compound  system  functional  remark  surface energy γ (mean of both faces, relative to the crystal and free H2O at 0 K) [J m-2]  excess energy over the bulk monoclinic (P21/c) polymorph and free H2O molecules at 0 K [meV per cation]  energy of the parent bulk crystal relative to the bulk monoclinic (P21/c) phase [meV per cation]  ΔE_rxn per pair of charges added to the faces (clean-slab reference, H2O consumed, exothermic if negative) [eV]
Pca2_1 ZrO2 (101) slab in vacuum (8 cation layers)  P along c, adsorption of 1 OH⁻ on the P+ surface and 1 H⁺ on the P− surface per 37 Å²  r2SCAN+rVV10  not checked against measurements  1.40  439.1  34.8  -3.451